r2SCAN gives triclinic Ca$_{3}$Al$_{3}$N$_{5}$ in #2 a position of the hole polaron level relative to the valence band edge of 0.76 eV and an E$_{ST}$(h⁺) of 0.234 eV.

r2SCAN gives tetragonal CaTaRh$_{2}$ in #123 a crystal density of 9.68 g cm⁻³, a formation energy with respect to competing phases of -19 meV per atom, an E$_{coh}$ per atom of 5.76 eV atom⁻¹ and a D(E$_{F}$) of 0.68 per eV per atom.

r²SCAN's bands with HSE06's correction to the gap (with spin-orbit coupling) predicts that monoclinic PSe in #14 (temperature: 300, carriers: electrons, doping: 19) has a calculated band gap with SOC of 2.88 eV.

In experiments on TaC (Fm-3m), the density is 14.5 g/cm³ (NaCl type, X-ray density) and the cohesive energy is 8.46 eV per atom (NaCl type). r2SCAN predicts that rock salt TaC in #225 has a crystal density of 14.43 g cm⁻³, an E$_{coh}$ per atom of 8.43 eV atom⁻¹ and a D(E$_{F}$) of 0.304 per eV per atom.